DFT results

r2SCAN on HSE06 geometries gives nitrogen on the oxygen site adjacent to a vacancy on the oxygen sublattice in baddeleyite (ZrO2) (charge 0, spin 1/2, on the O site with 4 Zr at a mean 2.21 Å and the O site with 3 Zr at a mean 2.09 Å, about C1 symmetry, nucleus: Zr with 6 O at 2.04 to 2.27 Å, with the most spin) (remark: not checked against measurements) an e²qQ/h (⁹¹Zr) of -53.4 MHz. r2SCAN on HSE06 geometries gives Ga on Hf's site in HfZrO4 in Pc (polar orthorhombic phase, Hf and Zr in alternate (001) planes, charge 0, spin 1/2, about C1 symmetry, nucleus: Zr with 7 O at 2.01 to 2.36 Å, 2.36 Å from the atom with the most spin) (remark: a lower, rearranged state exists) an e²qQ/h (⁹¹Zr) of -44.4 MHz and a net unpaired spin inside the atomic Voronoi polyhedron of -0.008 electrons.